{"formula": "cubic MgSe (100)/perovskite YScO₃ (001) junction", "xc": "r2SCAN+rVV10 with HSE06 band edges", "valence band offset of MgSe with respect to YScO₃ [eV]": 1.40, "conduction band offset of MgSe with respect to YScO₃ [eV]": -2.37}
{"formula": "α-Ta (100) on a rhombohedral AgScO₂ (011̄2) substrate", "xc": "r2SCAN+rVV10 with HSE06 band edges", "remark": "this method failed a lab check: a barrier's change between two metals on one substrate", "n-type barrier height [eV]": 0.30, "p-type barrier height [eV]": 3.22}
{"formula": "Ga(010) on B2O3(01−11) (trigonal boria structure)", "xc": "r2SCAN+rVV10", "remark": "this method failed a lab check: a work of adhesion's change between two substrates", "reversible work per unit area to separate the interface into two free surfaces [J m⁻²]": 0.22, "work of adhesion (capped at twice the metal surface energy) [J m⁻²]": 0.22, "Young contact angle θ_Y [degrees]": 146}
{"formula": "tetragonal AgInS₂ (110) on cubic Ca₃SnO (110)", "xc": "r2SCAN+rVV10", "work per unit area to separate the interface into two free surfaces [J m⁻²]": 1.60, "closest atomic contact across the interface [Å]": 2.63, "interface dipole [eV]": 2.70}